First-principles data

[AM05] chalcopyrite silver indium telluride (remark: doubtful: it includes the strain energy of another functional's geometry): energy of formation = -0.23 eV/atom; vs expt.: formation enthalpy = -123 kJ/mol
[HSE06@PBE] ordered WS1.5Se0.5 (Pm, No. 6), ultrathin sheet, 1 ML: calculated band gap = 2.36 eV
[PBEsol] rock-salt LiBr (Fm-3m), (001) surface, 10.8 Å film: electron affinity = 1.69 eV
[PBE] wurtzite Si0.5Ge0.5 (P6_3mc, No. 186), (10-10) surface, film thickness: 10.3 Å, termination: H: distance between the film's outermost nuclei other than H = 7.883 Å, shortest distance between two atoms other than H = 2.408 Å
[PBE] Si2GeO6 (C2): volume = 13.6 Å³/atom
[HSE06+D3(BJ)] Zn2CdMg3O6 (P3m1, No. 156), neutral Zn on the Mg site (Zn_Mg) (site 2 of 3), 36-atom supercell: calculated widest gap near the Fermi level = 2.406 eV, calculated gap between filled and empty levels = 2.406 eV
[EAM (force field)] MoTi (Cmme, No. 67): volume = 16.5 Å³/atom
[PBEsol] Bi4Sb4Se7STe4, ultrathin sheet: mean distance to the nearest neighbour = 2.849 Å, height between the outermost atoms = 7.213 Å, lattice constant a = 8.241 Å, mean distance from Se to its 3 nearest neighbours = 2.830 Å, mean distance from S to its 3 nearest neighbours = 2.678 Å
[PBE] HfWO4 (Pmn2_1, No. 31), (100) surface, 9.1 Å slab: work function = 2.86 eV
[PBEsol] SnPbTe2 (R-3m, No. 166), neutral Sn on the Te site (Sn_Te), 28-atom simulation cell, with respect to the elemental phases (remark: doubtful): defect formation energy = 1.20 eV
[r2SCAN] Sn3MoS8 (R-3m, No. 166), Al at the Sn position (Al_Sn), 1/6 substitution: substitution energy = -1.43 eV
[PBE+D3(BJ)] vacancy-ordered double perovskite cesium hexabromotellurate: mean electron mass = 0.41 m_e